With PBEsol, we obtain for tetragonal ClCs2LiO in P4/mmm, no. 123 a ΔEf of -1.58 eV per atom.
Calculations on tetragonal InMg2Rh3 in P4/mmm, no. 123 with PBEsol yield a ΔEf of -0.44 eV per atom.
Calculations on tetragonal Rh4Ti in I4/m, no. 87 with LAK (remark: doubtful: it includes the strain energy of another functional's geometry) yield a ΔEf of -0.42 eV per atom.
Calculations on trigonal S2Se4Zr3 in P-3m1, no. 164 with TM (remark: doubtful: it includes the strain energy of another functional's geometry) yield a ΔEf of -1.49 eV per atom.
Calculations on trigonal Mg2S3Sr in P-3m1, no. 164 with PET-MAD-S 1.6 (machine-learned potential) yield a ΔEf of -1.91 eV per atom.
With r²SCAN, we obtain for cubic CMn6NZn2 in Fm-3m, no. 225 a ΔEf of -0.27 eV per atom.
With SCAN+rVV10, we obtain for monoclinic AsCl4Sb3Te4 in Cm, no. 8 a ΔEf of -0.44 eV per atom.
With vdW-DF-cx, we obtain for trigonal C2N2Nb3Ta in P3m1, no. 156 (remark: doubtful: it includes the strain energy of another functional's geometry) a ΔEf of -0.95 eV per atom.
Calculations on monoclinic Pt3S3Se5Zr in Pm, no. 6 with vdW-DF3-opt1 (remark: doubtful: it includes the strain energy of another functional's geometry) yield a ΔEf of -0.65 eV per atom.
With LDA, we obtain for Mg2V2IBr7 in Cm (remark: not the ground state; doubtful: it includes the strain energy of another functional's geometry) a ΔEf of -1.35 eV per atom.
With r²SCAN, we obtain for Ta2WMoP4 in Pmm2 a ΔEf of -0.78 eV per atom.
With MACE-MPA-0 (machine-learned potential), we obtain for Al3BNP3 in Cm a ΔEf of -0.46 eV per atom.